Simulation summary

Within r²SCAN, PbMg2N2 [P-3m1] is found to have a lowest zone-centre optic mode frequency (negative when imaginary) of 54.74 cm^-1.

Within SevenNet-l3i5 (machine-learned potential), half-Heusler MnPdSb [F-43m] is found to have a lowest zone-centre optic mode frequency (negative when imaginary) of 126.0 cm^-1.

Within DFT-LDA, SnGe2S3 [P4/mmm] is found to have a lowest zone-centre optic mode frequency (negative when imaginary) of -103.1 cm^-1.

Within GGA-PBEsol, the yttrium aluminum nitride YAlN2 [R-3m] is found to have a lowest zone-centre optic mode frequency (negative when imaginary) of 167.3 cm^-1.

Within GGA-PBE, the yttrium lead tantalum oxide YPb2TaO6 [Pmm2] is found to have a lowest zone-centre optic mode frequency (negative when imaginary) of -89.13 cm^-1.

Sn2GeSe6 [P-31m] was studied in SevenNet-0+D3(BJ) (machine-learned potential), where its lowest zone-centre optic mode frequency (negative when imaginary) equals 39.52 cm^-1.

ordered ZnS0.5Se0.5 [P3m1] ((0001) in-plane biaxial strain of -1.2%) was studied in GGA-PBEsol, where its lowest zone-centre optic mode frequency (negative when imaginary) equals 31.85 cm^-1, its mean electronic dielectric constant ε∞ equals 6.704 and its direction-averaged n(0) equals 2.589.

Within GGA-PBEsol, CuAlC2O6 [R-3] (-1.5% biaxial strain in the (0001) plane) is found to have a lowest zone-centre optic mode frequency (negative when imaginary) of 104.4 cm^-1.

Zr3Te2S [R32] ((0001) in-plane biaxial strain of +0.8%) was studied in PET-OMat-S (machine-learned potential), where its lowest zone-centre optic mode frequency (negative when imaginary) equals 106.4 cm^-1.

hcp Cu ((0001) in-plane biaxial strain of +0.8%) was studied in GFN1-xTB (tight binding), where its lowest zone-centre optic mode frequency (negative when imaginary) equals 68.05 cm^-1.

Within GGA-PBE, Ni2PI [P-6m2] is found to have a lowest zone-centre optic mode frequency (negative when imaginary) of -33.14 cm^-1.

ordered Ge0.125Si0.875 [P-43m] (-3.6% (001) biaxial strain, out-of-plane dimension fixed) was studied in PET-MAD-S 1.6 (machine-learned potential), where its lowest zone-centre optic mode frequency (negative when imaginary) equals 123.5 cm^-1.

Within SevenNet-0 (machine-learned potential), frankdicksonite (BaF2) is found to have a lowest zone-centre optic mode frequency (negative when imaginary) of 167.9 cm^-1.

the barium gallium tantalum oxide Ba2GaTaO6 [P4/mmm] ((100) in-plane biaxial strain of -1.2%) was studied in r²SCAN, where its lowest zone-centre optic mode frequency (negative when imaginary) equals 50.44 cm^-1.

Within PET-MAD-S 1.6 (machine-learned potential), the tantalum vanadium sulfide TaVS5 [I4mm] is found to have a lowest zone-centre optic mode frequency (negative when imaginary) of -89.73 cm^-1.

Within DFT-LDA, δ-TiH2 (under uniaxial strain of +2.4% in the [111] direction) is found to have a lowest zone-centre optic mode frequency (negative when imaginary) of 1116 cm^-1.

Within MACE-MPA-0+D3(BJ) (machine-learned potential), CSi3O8 [C2] is found to have a lowest zone-centre optic mode frequency (negative when imaginary) of 74.25 cm^-1.

Within SevenNet-0 (machine-learned potential), c-ZrO2 (pressure: 4 GPa) is found to have a lowest zone-centre optic mode frequency (negative when imaginary) of 215.0 cm^-1.

Within PET-MAD-S 1.6+D3(BJ) (machine-learned potential), the rubidium titanium platinum chloride Rb4TiPtCl12 [P-3m1] is found to have a lowest zone-centre optic mode frequency (negative when imaginary) of 21.44 cm^-1.

Within r²SCAN, LiBGeO4 [I-4] is found to have a lowest zone-centre optic mode frequency (negative when imaginary) of 241.9 cm^-1, a mean electronic dielectric constant ε∞ of 2.872, a direction-averaged n(0) of 1.695 and a refractive index difference ne − no of 0.011. Experimentally, it has a refractive index of 1.6857 (at 589 nm, middle principal value).

Within MACE-MPA-0+D3(BJ) (machine-learned potential), ordered InSe0.75S0.25 [P3m1] is found to have a lowest zone-centre optic mode frequency (negative when imaginary) of 19.79 cm^-1.

Within r²SCAN, Rb4CdAsP [R3m] is found to have a lowest zone-centre optic mode frequency (negative when imaginary) of 34.00 cm^-1.

intermetallic WNi [P4/mmm] ((001) in-plane biaxial strain of +1.6%) was studied in CHGNet 0.3.0 (machine-learned potential), where its lowest zone-centre optic mode frequency (negative when imaginary) equals 122.6 cm^-1.

In3SbP2 [I-4m2] ((110) in-plane biaxial strain of -1%) was studied in PET-OMat-S (machine-learned potential), where its lowest zone-centre optic mode frequency (negative when imaginary) equals 41.50 cm^-1.